| compound | symmetry | case | method | remark | result |
|---|---|---|---|---|---|
| zeta′-Au₅Sn | - | substitutional In impurity at the Sn site, 1 in every 4 substituted | DFT (PBE) | - | cell length a 5.153 Å; unit-cell edge length c 14.86 Å; mean dopant–neighbour distance over the 12 closest atoms 2.987 Å; relative change in volume per atom -0.305 % |
| BiSbSeTe₂ | - | neutral Sb antisite on the Bi site in a sheet, 35 atoms per supercell | DFT (PBE) | - | valence band maximum below the vacuum level 5.18 eV |
| Y₂ScAlN₄ | R3m | (112̄0)-oriented surface, slab thickness = 8.1 Å | DFT-LDA | doubtful: it includes the strain energy of another functional's geometry | surface energy γ 2.49 J/m2 |
| NiCuAl₃ | P3m1 | substitutional Co impurity at the Ni site, with 25% cobalt | DFT (PBE) | - | cell length a 4.100 Å; unit-cell edge length c 4.932 Å; mean dopant–neighbour distance over the 11 closest atoms 2.550 Å; relative change in volume per atom -0.220 % |